{"compound": "ordered In0.5Al1.5O3", "space_group": "R3, rhombohedral", "system": "+0.8% biaxial strain in the (0001) plane", "method": "MACE-MPA-0 (machine-learned potential)", "strain energy E_s [meV/atom]": 1.862, "half-trace of the in-plane stress tensor (compression negative) [GPa]": 3.722}
{"compound": "ordered Hf0.25Zr0.75O2", "space_group": "I-42m, tetragonal", "method": "PET-MAD-S 1.6 (machine-learned potential)", "atomic volume [Å^3/atom]": 11.3}
{"compound": "AlHO2", "system": "sheet", "method": "PET-OMAD-S (machine-learned potential)", "remark": "without LO-TO splitting", "ω_max(Γ) [cm-1]": 1383}
{"compound": "MoSeTe", "space_group": "R3m, rhombohedral", "system": "+2.4% biaxial strain in the (0001) plane", "method": "PBE+D3(BJ)", "calculated band gap E_g [eV]": 0.48}
{"compound": "Na2SO", "space_group": "P-6m2", "system": "at 5 GPa", "method": "PBE", "calculated band gap E_g [eV]": 1.13}
{"compound": "L10 CuNi", "space_group": "P4/mmm, tetragonal", "system": "+3% uniaxial strain along [100]", "method": "PBE", "remark": "without LO-TO splitting", "ω_max(Γ) [cm-1]": 270}
{"compound": "ferroelectric NaNO2", "system": "+1.6% uniaxial strain along [010]", "method": "CHGNet 0.3.0 (machine-learned potential)", "strain energy E_s [meV/atom]": 0.461, "uniaxial stress (tension positive) [GPa]": 0.421}
{"compound": "BAlN2", "space_group": "R3m, rhombohedral", "method": "PET-OMat-S (machine-learned potential)", "remark": "without LO-TO splitting", "ω_max(Γ) [cm-1]": 1001}
{"compound": "ZnTe", "system": "-1% biaxial strain in the (110) plane", "method": "PBE", "strain energy E_s [meV/atom]": 1.758, "half-trace of the in-plane stress tensor (compression negative) [GPa]": -0.874}
{"compound": "Fe6CoNi", "space_group": "P4/mmm, tetragonal", "method": "MACE-MPA-0 (machine-learned potential)", "atomic volume [Å^3/atom]": 11.8}
{"compound": "Pb2SnSeTe2", "space_group": "Cm, monoclinic", "system": "-0.75% biaxial strain in the (100) plane", "method": "r2SCAN", "strain energy E_s [meV/atom]": 0.607, "half-trace of the in-plane stress tensor (compression negative) [GPa]": -0.377}
{"compound": "tetragonal BaNi2As2", "space_group": "I4/mmm, tetragonal", "system": "at 1.5 GPa", "method": "PBE", "ΔV/V [%]": -2.237}